{"compound": "a CuInP2S6-type monolayer of CuInP2Se6", "system": "at -4% biaxial strain, relaxed from a polar start, dipole pointing down", "method": "DFT (LDA)", "remark": "the same calculation in r2SCAN+rVV10 missed its lab check; it has no polar well", "z of the mobile cation relative to the layer's middle [Å]": 0.001}
{"compound": "Cd (single atom) / free-standing pristine 1L 1T-PtS2", "system": "at its adsorption site", "method": "r²SCAN+rVV10", "remark": "this method missed its lab check", "atom-to-midplane distance of the sheet [Å]": 3.22}
{"compound": "an extra Mo atom in amorphous Na2Si2O5", "system": "charge 0, mean over cells", "method": "PBEsol on r²SCAN geometries", "remark": "not checked against measurements; a learned potential made the glass; a lower path may be missing; a saddle is unconfirmed; an electronic state is unsure", "activation barrier for moving 10 Å from the ground-state site [eV]": 3.89}
{"compound": "the reaction Ru(cod)(CO)3* → Ru(cyclo[CCH2CH2CHCHCH2CH2CH])(CO)3* + H* on Ru(0001)", "system": "cod: 1,5-cyclooctadiene", "method": "harmonic transition-state theory on optB88-vdW//rev-vdW-DF2", "remark": "the same calculation in rev-vdW-DF2 missed its lab check on barriers; a ligand is bound by another atom than usual; an adsorbate's ring lies on the surface, and has nearly left its metal", "log10 k_b (s⁻¹ per site, unit coverages) at 300 °C": 5.0}
{"compound": "amorphous In-Ga-O with In:Ga = 1:5", "system": "O atom (bonded to 4 Ga; 2.75 Å from the defect) at an O vacancy holding one H (charge +1; as H on metal; the missing O was bonded to 1 In and 2 Ga; nearest metals Ga at 1.6 Å, In at 2.3 Å, Ga at 2.7 Å, Ga at 2.9 Å and Ga at 3.2 Å)", "method": "HSE06 on r²SCAN geometries", "remark": "such values missed their lab check; a learned potential made the glass; includes a lasting rearrangement of the glass", "¹⁷O quadrupole coupling constant (C_Q) [MHz]": -3.34}
{"compound": "reaction Sc(Me-amd)3* → Sc(Me-amd)2* + Me-amd* on Sc/Si-terminated ScSi(010) (axes c < a < b)", "system": "Me-amd: N,N'-dimethylacetamidinate", "method": "harmonic transition-state theory on rev-vdW-DF2", "remark": "this method missed its lab check on barriers; DFT didn't follow the whole path", "200 °C forward rate constant, log10(k/s⁻¹)": 3.3, "300 °C forward rate constant, log10(k/s⁻¹)": 4.8, "400 °C forward rate constant, log10(k/s⁻¹)": 5.9, "log10 k_b (s⁻¹ per site, unit coverages) at 300 °C": -3.4, "log10 γ at 300 °C, γ = reaction probability per gas-surface collision": 0.0}
{"compound": "cyclo[CCHCHCHCH]* to CHCHCHCHC* over Si-terminated Mo5Si3(110)", "method": "rev-vdW-DF2", "r‡(C–C), breaking bond [Å]": 1.85, "ν_imag of the transition state (magnitude, slab frozen) [cm-1]": 345, "Bader charge on the adsorbate in the transition state (net) [e]": -1.59, "zero-point energy correction to the forward activation energy [eV]": -0.09}
{"compound": "amorphous In-Ga-O with In:Ga = 2:1", "system": "O atom (bonded to 4 In at 2.17 to 2.29 Å), pristine, quenched model 7", "method": "DFT-r2SCAN", "remark": "such values missed their lab check; a learned potential made the glass", "¹⁷O quadrupole coupling constant (C_Q) [MHz]": -2.14, "η_Q": 0.89}
{"compound": "the reaction Ir(C2H4)2(acac)* → Ir(C2H4)(acac)* + C2H4* on Ir(211) precovered with 7.7 NH per nm²", "system": "1.82 nm² cell, acac: acetylacetonate", "method": "harmonic transition-state theory on RPBE//rev-vdW-DF2", "remark": "the barrier may be far too high, as the path may not begin at the reactant's lowest pose; may be too fast, as any rise to the separated fragments isn't counted; the reactant is unbound in this method, so this means little", "200 °C forward rate constant, log10(k/s⁻¹)": 6.8, "300 °C forward rate constant, log10(k/s⁻¹)": 8.1, "400 °C forward rate constant, log10(k/s⁻¹)": 9.0}
{"compound": "monoclinic zirconium(IV) oxide", "system": "Rh-for-Zr substitution (Rh_Zr), charge +2, spin 3/2, about C1 symmetry, nucleus: O with 3 Zr at 2.06 to 2.14 Å, 5.25 Å from the atom with the most spin", "method": "DD-PBE0 on HSE06 geometries", "remark": "a lower, rearranged state exists; the sign means little, as η is near 1", "quadrupolar coupling constant χ of oxygen-17 [MHz]": -0.52}
{"compound": "gaseous GaF2Br", "system": "name: bromodifluorogallium", "method": "binary-encounter-Bethe (BEB) theory on G0W0 levels//ωB97X-D3(BJ)", "remark": "not checked against measurements", "k_ion (Maxwellian electrons, k_BT = 2 eV) [m³/s]": 9.4e-17, "k_ion (Maxwellian electrons, k_BT = 3 eV) [m³/s]": 1e-15, "k_ion (Maxwellian electrons, k_BT = 5 eV) [m³/s]": 8.3e-15, "k_ion (Maxwellian electrons, k_BT = 10 eV) [m³/s]": 5e-14}
{"compound": "fluorinated wurtzite ZnO(10-10) with 11.9 F/nm²", "system": "ligand transfer F* + Htfac → tfac* + HF (tfac = trifluoroacetylacetonate), which hands tfac to a top Zn atom (originally bonded to 4 F and 1 O), lateral cell area of 1.34 nm²", "method": "ωB97M-V//r²SCAN+rVV10", "remark": "r2SCAN+rVV10 missed its lab check on barriers; a higher saddle may lie on the way; the barrier may be largely the molecule's release from another site; the surface is metastable, as it has a lower form", "intrinsic activation energy (relative to the adsorbed reactant) [eV]": 0.54, "energy of the TS referenced to the separated reactants [eV]": -0.50, "E_TS − E_products(ads) [eV]": 0.23, "overall barrier including desorption (largest rise from any state to a later one) [eV]": 0.56}